DFT results

At the LAK on r2SCAN geometries level, an O atom (bonded to 1 In and 2 Ga; 2.78 Å from the defect) at interstitial H (charge +1; as a hydroxyl; nearest metals Zn at 2.4 Å, Zn at 2.5 Å, Zn at 2.7 Å, Zn at 2.8 Å and Ga at 3.1 Å) in In-Ga-Zn oxide (amorphous, 3:1:2 metal atomic ratio) (remark: such values missed their lab check; a learned potential made the glass; the sign means little, as η is near 1) shows a ¹⁷O quadrupole coupling constant (C_Q) of 4.27 MHz.

According to LDA on PBEsol geometries, randomly placed Nb atoms on Ta sites in Ta [Im-3m] (12.0 per 100 lattice sites) has a density of states at the Fermi level of 1.3 states/(eV atom).

At the TASK on r2SCAN geometries level, Cl-doped ZnSe (F-43m, 3.4×10²⁰ cm⁻³, 1.56% of Se sites substituted) (periodic array of neutral dopants, at the undoped r2SCAN lattice, no spin-orbit coupling) (remark: not checked against measurements) shows a theoretical forbidden energy gap of the dopant-free host of 2.810 eV.

At the RPBE level, W migration by the vacancy mechanism in θ-TaN [P-6m2] (path: the lowest for long-range travel along one line, on Ta's site, paired with a vacancy of Ta) (remark: not checked against measurements) shows an Em of 3.63 eV.

At the TASK level, an S vacancy with added N near the interface of amorphous HfO2 on monolayer WS2 (1.5 Å into the monolayer WS2 from interface 1) (remark: one site in one model; the same calculation in HSE06 missed its lab check) shows a trap level Et(+1/0) measured from EV of the WS2 monolayer of 0.10 eV and a trap level Et(0/-1) measured from EV of the WS2 monolayer of 0.60 eV.

According to HSE06 on r2SCAN geometries, an H atom (of a hydroxyl; nearest O at 0.987 and 1.87 Å; its O has In at 2.17 Å (which has 6 O), In at 2.25 Å (6 O), In at 2.25 Å (5 O)) at interstitial H (charge +1; as a hydroxyl; nearest metals In at 2.6 Å, In at 2.7 Å, In at 2.7 Å, In at 2.8 Å and In at 2.8 Å) in amorphous indium zinc oxide with an atomic In:Zn ratio of 5:1 (remark: such values missed their lab check, which had only other elements; a learned potential made the glass) has a ²H quadrupolar coupling constant (C_Q) of 0.229 MHz and an EFG tensor asymmetry of 0.02.

At the r2SCAN level, an added fluorine atom in amorphous W36Si14N50 (in one cell, at the highest saddle of the easiest endless path, with nearby atoms W 2.11, N 2.20, N 2.25, W 2.29, N 2.30, W 2.48 Å away) (remark: a learned potential made the glass) shows an imaginary vibrational frequency of F in the fixed host, lowest of three modes of 178 cm^-1, a vibrational wavenumber of F in the frozen host (intermediate of three modes) of 423 cm^-1 and a vibration frequency of the stiffest of the three fluorine modes in a static host of 475 cm^-1.

At the r2SCAN+rVV10 level, argon at an interstitial site in arsenic selenide [C2/m] (remark: the guest may have taken a host atom's site; this charge state isn't settled) shows an Ar–Se nearest-neighbour bond length for charge +2 of 2.92 Å.